DFT results

Within LAK on r2SCAN geometries, an O atom (bonded to 3 Ga at 1.88 to 1.98 Å) in amorphous 2:2:1 indium-gallium-zinc oxide (quenched sample no. 2, free of defects) (remark: such values missed their lab check; a learned potential made the glass) is found to have a ¹⁷O QCC (C_Q) of 4.44 MHz.

An O atom (bonded to 2 In and 1 Zn; 2.79 Å from the defect) at an O vacancy holding one H (charge -1; as H on metal; the missing O was bonded to 1 In, 2 Ga and 1 Zn; nearest metals Zn at 1.6 Å, In at 2.0 Å, Ga at 2.3 Å, In at 3.2 Å and Ga at 3.4 Å) in low-density amorphous InGaZnO4 (5.24 g/cm³) was studied in DFT-r2SCAN (remark: such values missed their lab check; a learned potential made the glass; it may ionize in a larger cell; metals trap two of the electrons, and in HSE06 such forms are almost never as stable as charge +1), where its ¹⁷O QCC (C_Q) equals 4.39 MHz and its EFG asymmetry parameter η equals 0.69.

Within DFT-r2SCAN, an O atom (bonded to 1 Ga and 2 Zn at 1.81 to 1.95 Å) in amorphous 1:1:4 indium-gallium-zinc oxide (quenched sample no. 4, free of defects) (remark: such values missed their lab check; a learned potential made the glass) is found to have a ¹⁷O QCC (C_Q) of 5.21 MHz and an EFG asymmetry parameter η of 0.33.

Within LAK on r2SCAN geometries, an O atom (bonded to 2 Ga and 2 Zn; 2.97 Å from the defect) at an O vacancy holding one H (charge +1; as H on metal; the missing O was bonded to 2 Ga and 1 Zn; nearest metals Ga at 1.8 Å, Zn at 2.3 Å, Ga at 2.3 Å, Zn at 3.1 Å and Ga at 3.1 Å) in amorphous In-Ga-Zn oxide (In:Ga:Zn = 1:3:6) (remark: such values missed their lab check; a learned potential made the glass) is found to have a ¹⁷O QCC (C_Q) of -3.03 MHz.

An O atom (bonded to 1 In, 2 Ga and 1 Zn at 1.88 to 2.42 Å) in amorphous 3:2:1 indium-gallium-zinc oxide (quenched sample no. 1, free of defects) was studied in DFT-r2SCAN (remark: such values missed their lab check; a learned potential made the glass), where its ¹⁷O QCC (C_Q) equals 4.63 MHz and its EFG asymmetry parameter η equals 0.48.

An O atom (bonded to 1 In, 1 Ga and 1 Zn; 3.34 Å from the defect) at interstitial H (charge +1; as a hydroxyl; nearest metals Ga at 2.3 Å, Zn at 2.4 Å, Ga at 3.3 Å, Zn at 3.3 Å and Zn at 3.4 Å) in amorphous In-Ga-Zn oxide (In:Ga:Zn = 1:3:2) was studied in LAK on r2SCAN geometries (remark: such values missed their lab check; a learned potential made the glass), where its ¹⁷O QCC (C_Q) equals 3.98 MHz.

An O atom (bonded to 4 In; 3.98 Å from the defect) at an O vacancy (charge +2; the missing O was bonded to 3 In; nearest metals In at 2.5 Å, In at 2.7 Å, In at 2.8 Å, In at 2.9 Å and In at 3.6 Å) in non-crystalline In2O3 was studied in LAK on r2SCAN geometries (remark: such values missed their lab check; a learned potential made the glass), where its ¹⁷O QCC (C_Q) equals 1.56 MHz.

Within HSE06 on r2SCAN geometries, an O atom (bonded to 1 In and 2 Ga; 3.94 Å from the defect) at an O vacancy holding two H (charge 0; as two H on metals; the missing O was bonded to 1 In, 2 Ga and 1 Zn; nearest metals Zn at 1.9 Å, Ga at 2.0 Å, In at 2.2 Å, Ga at 3.0 Å and Ga at 3.2 Å) in amorphous 1:2:1 indium-gallium-zinc oxide (remark: such values missed their lab check; a learned potential made the glass; includes a lasting rearrangement of the glass) is found to have a ¹⁷O QCC (C_Q) of 5.61 MHz.

Within HSE06 on r2SCAN geometries, an O atom (bonded to 3 In; 2.77 Å from the defect) at an O vacancy (charge +2; the missing O was bonded to 3 In; nearest metals In at 2.0 Å, In at 2.3 Å, In at 2.7 Å, In at 3.2 Å and In at 3.3 Å) in indium zinc oxide (amorphous, 5 In per 1 Zn) (remark: such values missed their lab check; a learned potential made the glass) is found to have a ¹⁷O QCC (C_Q) of 4.16 MHz.

An O atom (neighbours In at 2.11 Å (which has 6 O), In at 2.12 Å (6 O), In at 2.14 Å (5 O), In at 2.32 Å (6 O); 3.54 Å from the defect) at an O vacancy (charge +2; the missing O was bonded to 3 In; nearest metals In at 1.9 Å, In at 2.2 Å, In at 2.6 Å, In at 3.5 Å and In at 3.7 Å) in amorphous 10:1:1 indium-gallium-zinc oxide was studied in LAK on r2SCAN geometries (remark: such values missed their lab check; a learned potential made the glass; the structure isn't a minimum in HSE06; includes a lasting rearrangement of the glass), where its ¹⁷O QCC (C_Q) equals 2.11 MHz and its EFG asymmetry parameter η equals 0.65.

An O atom (bonded to 3 Ga; 3.94 Å from the defect) at interstitial H (charge +1; as a hydroxyl; nearest metals Ga at 2.5 Å, Ga at 2.6 Å, Ga at 2.9 Å, Ga at 3.0 Å and Ga at 3.3 Å) in non-crystalline Ga2O3 was studied in HSE06 on r2SCAN geometries (remark: such values missed their lab check; a learned potential made the glass), where its ¹⁷O QCC (C_Q) equals 5.65 MHz.

Within DFT-r2SCAN, an O atom (of a hydroxyl; neighbours In at 2.13 Å (which has 5 O), In at 2.25 Å (6 O), In at 2.53 Å (6 O); H at 0.978 Å; 0.98 Å from the defect) at interstitial H (charge +1; as a hydroxyl; nearest metals In at 2.4 Å, In at 2.6 Å, In at 2.7 Å, Zn at 2.7 Å and In at 3.1 Å) in amorphous 4:1:1 indium-gallium-zinc oxide (remark: such values missed their lab check; a learned potential made the glass) is found to have a ¹⁷O QCC (C_Q) of -5.07 MHz and an EFG asymmetry parameter η of 0.35.